First-principles data

Ba3Cr2NbO9 (space group P-3m1); HSE06; calculated band gap: 0.96 eV
Ag4FeF8 (space group C2/m); r2SCAN+U; elastic constant (C25): -1.2 GPa
TiTa$_{2}$Ir$_{9}$ (space group P4/mmm, No. 123); r²SCAN; quadrupole coupling size (Ta): 53.4 MHz; highest NQR line (Ta): 11.4 MHz
Ti2Pt2InSb (space group I-42d); HSE06+SOC; undoped Seebeck coefficient (a, 600 K): -46 μV/K; undoped Seebeck coefficient (a, 900 K): -80 μV/K
ZnZrNb$_{2}$O$_{8}$ (space group P2, No. 3), antisite Nb on the Zr sublattice, optimal growth conditions for forming the defect; r2SCAN with HSE06 band edges; formation energy with Fermi level in mid gap: -1.24 eV
Nb2Co2Ir (space group P4/mbm), 193Ir Mössbauer spectrum; r²SCAN; quadrupole splitting (Ir): 2.59 mm/s; field gradient Vzz (Ir): 16.8 ×10²¹ V/m²; field gradient's asymmetry (Ir): 0.00
MnV2O4 (space group Fd-3m); r2SCAN0; formation energy: -2.90 eV per atom
β-Li2SO4 (space group P21/c), at 300 K; r²SCAN; four phonon percent of heat carrying phonons scattering: 16; tunnelling percent of conductivity: 7
Ti$_{3}$AuZn$_{2}$ (space group P4/mmm, No. 123); r²SCAN; field gradient Vzz (Au): -17.4 ×10²¹ V/m²; field gradient's asymmetry (Au): 0.00; quadrupole coupling size (Au): 230 MHz; highest NQR line (Au): 115 MHz
Ni$_{2}$MnGa (space group I4/mmm, No. 139); r2SCAN+SOC; orbital moments (spins along c, Mn): 0.018 μB; orbital moments (spins along a, Mn): 0.016 μB
BaMo$_{3}$O$_{10}$ (space group P2$_{1}$/c, No. 14), Cl at the O position, lattice site 4e (0.43, 0.64, 0.92), growth environment where the defect forms most readily; r2SCAN with HSE06 band edges (remark: further charges may be stable); formation energy with Fermi level in mid gap: 0.51 eV
Ba$_{2}$SrSeO$_{6}$ (space group Fm$\bar{3}$m, No. 225), interstitial Ba; DD-RSH-CAM (remark: further charges may be stable); transition level above valence band (+2/0): 3.41 eV; transition level below conduction band (+2/0): 2.84 eV